Simulation summary

Calculations on a surface Zr atom (bonded to 6 O, and to C of the adsorbate; 1.8 Å below the adsorbate-free surface's top heavy atom) beside reacted CF2 (split into CHFO (with OH from the slab, on Zr) and F (on Zr)) on hydroxylated ($\bar{1}$11) surface of monoclinic ZrO$_2$ with 4.5 bridging OH groups per nm² (coverage = 0.75/nm2) with HSE06 ΔSCF on r2SCAN+rVV10 geometries (remark: its lab check passed, but had no case like this; other products may be lower; less sure for a transition metal in a compound) yield a Zr 3d5/2 binding energy shift relative to the substrate peak of -0.01 eV.